Simulation summary

Crystal & Symmetry & Case & Functional & Remark & Result & expt. \\
\hline
Sr$_{2}$FeCrAsO$_{3}$ & P4/nmm, no. 129 & neutral strontium monovacancy (V$_\text{Sr}$), site 2c at 0.25 0.25 0.2, Sr-rich & r2SCAN & - & formation enthalpy 4.59 eV & - \\
Y$_{2.5}$Lu$_{2.5}$Ge$_{3}$ & P6$_{3}$/mcm, no. 193 & configurationally random alloy & r2SCAN & - & ΔH$_{mix}$ 7.1 meV per atom; alloy interaction parameter 0.045 eV per shared site; density 7.60 g cm⁻³; relative volume deviation from Vegard's law 0.1 % & - \\
cubic BaZrO$_{3}$ & Pm$\bar{3}$m, no. 221 & (100) face, top layer BaO, then ZrO$_{2}$ and, on the other side, top layer ZrO$_{2}$, then BaO & r2SCAN & - & surface energy averaged over both terminations 1.17 J/m²; energy of occupied surface states above the valence band maximum 0.69 eV; mean direction-averaged surface stress (tensile positive) 1.7 N/m & - \\
Mg$_{5}$AgIn$_{4}$ & P4/mmm, no. 123 & (001) face, top layer half a plane of Mg, then In, Mg, In, Mg and Ag & r2SCAN & - & surface energy σ 0.78 J/m² & - \\
CaCu$_{2}$O$_{4}$ & I4$_{1}$/a, no. 88 & neutral copper monovacancy (V$_\text{Cu}$), Cu-rich & r2SCAN & - & ΔE$_{f}$ without atomic relaxation 6.00 eV; Δμ$_{tot}$ 1 μ_B & - \\
Gd1.75Y0.25WO6 & P212121 & random alloy & r2SCAN & - & ΔH$_{mix}$ 0.4 meV per atom; alloy interaction parameter 0.018 eV per shared site; spin magnetisation per atom 0.00 μ_B/atom; density 7.95 g cm⁻³; relative volume deviation from Vegard's law 0.0 % & - \\
HfZr$_{3}$O$_{8}$ & P1, no. 1 & substitutional niobium impurity at the zirconium site (Nb$_\text{Zr}$), site 1a at 0.53 1.0 0.5 & DD-RSH-CAM & - & emission FWHM at 300 K for hole capture in charge state 0 0.72 eV & - \\
Sr$_{3}$GaN$_{3}$ & P6$_{3}$/m, no. 176 & substitutional manganese impurity at the gallium site (Mn$_\text{Ga}$) & r²SCAN with HSE06 band edges & further charges may be stable; Its formation energy is below zero at every Fermi level, so either the crystal takes up this defect in bulk, or a competing phase that would limit it isn't listed & (2+/+) defect level above the top of the valence band 0.83 eV; (2+/+) defect level below the bottom of the conduction band 0.59 eV & - \\
Ca$_{2}$Ru$_{0.5}$Sb$_{1.5}$O$_{7}$ & Fd$\bar{3}$m, no. 227 & configurationally random alloy & r2SCAN & - & ΔH$_{mix}$ 7.9 meV per atom; alloy interaction parameter 0.231 eV per shared site; density 5.15 g cm⁻³; relative volume deviation from Vegard's law 0.2 % & - \\
Ca$_{2}$CrNbO$_{6}$ & P2$_{1}$/c, no. 14 & - & r²SCAN+U & - & distance to the convex hull 0.0 meV per atom; density 4.65 g cm⁻³ & - \\
21R-SiC & - & substitutional nitrogen impurity at the carbon site (N$_\text{C}$), site 3a at 0 0 0.13 & HSE06 & - & (+/0) defect level above the top of the valence band 2.67 eV; (+/0) defect level below the bottom of the conduction band 0.07 eV & SiC (21R, R3m): defect level below the conduction band = 0.04 eV (single crystal, for N, donor, thermal ionization energy at nitrogen concentration about 3e18 cm-3) \\
quartz (SiO$_{2}$) & P3$_{2}$21, no. 154 & carbon-sodium pair (C$_\text{O}$–Na$_\text{i}$) & PBE0 & C_O–Na_i(+2) may not be converged; C_O–Na_i(+1) is lower with its parts further apart & (2+/+) defect level above the top of the valence band 1.87 eV & - \\